We ran r2SCAN+rVV10 on the H interstitial near the amorphous HfO2/monolayer WSe2 interface (d = 6.7 Å from interface 2 into a-HfO2, bonding: 1 O (q = +1), 2 Hf (q = -1)) (remark: one site in one model; shallow levels aren't counted) and found that its stable charge state with the Fermi level at the VBM of monolayer WSe2 is 1 e and its stable defect charge at E_C − E_F = 0 in 1L WSe2 is -1 e.